Simulation summary

2H-YCuO2 (P63/mmc), -1% biaxial strain in the (0001) plane | r²SCAN | energy relative to the unstrained cell: 1.938 meV/atom | mean in-plane stress, positive in tension: -2.054 GPa
Cs₂RbMg₃H₉ (cesium rubidium magnesium hydride) (R3̄m), -3% uniaxial strain along [11-20], other dimensions held | SG4 | energy relative to the unstrained cell: 2.626 meV/atom | uniaxial stress, positive in tension: -1.703 GPa